Calculated properties

| crystal | symmetry | system | theory | result |
|---|---|---|---|---|
| Ga2NAs | C2/m, no. 12 | - | GGA-PBEsol | mean density of states in a window of roughly ±0.2 eV centred on EF 0.123 states/eV per atom |
| Sc2PI | Fmmm | at 3 GPa | WC | mean density of states in a window of roughly ±0.2 eV centred on EF 0.608 states/eV per atom |
| MgAl3 | Cmmm, no. 65 | ε_biax = +3% in the (001) plane | GGA-PBE | mean density of states in a window of roughly ±0.2 eV centred on EF 0.412 states/eV per atom; average in-plane normal stress (+ tensile, − compressive) 2.178 GPa |
| Zr2Pd3AlCl2 | I-4m2, no. 119 | P = 1.5 GPa | DFT-LDA | mean density of states in a window of roughly ±0.2 eV centred on EF 0.555 states/eV per atom |